Calculated properties

HSE06 gives Ca2BiO2(AsO4) [Cmc21] a theoretical E_g of 4.55 eV.
r2SCAN predicts that ZrTi5C6 [C2/m] has a volume per atom of 10.7 Å3/atom.